Computed values

LDA predicts that CS2 (carbon disulphide) (R-3c, No. 167) (at a pressure of 2 GPa) has a softest optical mode frequency at q = 0 (negative if unstable) of 19.23 cm⁻¹. r²SCAN predicts that Ga5P4Sb (I-4m2) (on the lattice of In5P4Sb) has a softest optical mode frequency at q = 0 (negative if unstable) of 55.45 cm⁻¹. LDA predicts that B2 GaCo (Pm-3m, No. 221) (under uniaxial strain of +1% in the [001] direction) has a softest optical mode frequency at q = 0 (negative if unstable) of 248.1 cm⁻¹. LDA gives BaSi2 (barium disilicide) (P6/mmm, No. 191) a softest optical mode frequency at q = 0 (negative if unstable) of -80.86 cm⁻¹. rVV10 predicts that ordered Ba0.5Sr0.5Ge2Sb2 (P2/m, No. 10) (remark: doubtful: differences from other cells or methods may come from unequal k-meshes, smearings or other settings) has a softest optical mode frequency at q = 0 (negative if unstable) of 39.74 cm⁻¹. LDA predicts that GaSc3N (Pm-3m, No. 221) has a softest optical mode frequency at q = 0 (negative if unstable) of 152.9 cm⁻¹. PBEsol gives CaTiF6 (calcium hexafluorotitanate) (Fm-3m, No. 225) (+2% strain along the [110] axis, no transverse cell relaxation) a softest optical mode frequency at q = 0 (negative if unstable) of 40.04 cm⁻¹, an orientationally averaged electronic relative permittivity εr,∞ of 2.139 and a n_avg (long-wavelength limit, mean over directions) of 1.463. rev-vdW-DF2 gives Al3CuAg2 (Cmmm, No. 65) (remark: doubtful: the pseudopotential, basis or grid may have caused an error) a softest optical mode frequency at q = 0 (negative if unstable) of -126.1 cm⁻¹. rVV10 predicts that Pt2NbSe4Te2 (C2/m, No. 12) has a softest optical mode frequency at q = 0 (negative if unstable) of -140.3 cm⁻¹. HSE06 predicts that GaAlTe3 (Cc, No. 9) (-1% biaxial strain parallel to (100)) has a softest optical mode frequency at q = 0 (negative if unstable) of 37.70 cm⁻¹. HSE06 predicts that GaRu5 (Cmmm, No. 65) (at the lattice parameters of Fe5Ga) has a softest optical mode frequency at q = 0 (negative if unstable) of 80.67 cm⁻¹. rVV10 gives Ti3S3Se2Te (R3, No. 146) a softest optical mode frequency at q = 0 (negative if unstable) of 94.34 cm⁻¹. HSE06 gives AuVTi2 (P42/mmc, No. 131) a softest optical mode frequency at q = 0 (negative if unstable) of 104.3 cm⁻¹. r²SCAN predicts that In2NP (P3m1) (at 1.5 GPa) has a softest optical mode frequency at q = 0 (negative if unstable) of 31.34 cm⁻¹. PBEsol predicts that Ba2IrAuN (P4/mmm) has a softest optical mode frequency at q = 0 (negative if unstable) of 27.63 cm⁻¹. r2SCAN+D3(BJ) gives ScCsTe2 (P63/mmc, No. 194) a softest optical mode frequency at q = 0 (negative if unstable) of 32.52 cm⁻¹, an orientationally averaged electronic relative permittivity εr,∞ of 7.038 and a n_avg (long-wavelength limit, mean over directions) of 2.653.